* Nb at the Σ17 (530)[001] symmetric tilt grain boundary in bcc Mo, one solute atom per 0.87 nm²: GGA-PBEsol (remark: the same calculation in r2SCAN missed its lab check) minimum segregation energy over all sites, relative to a substitutional site in bulk Mo (negative if bound) -0.17 eV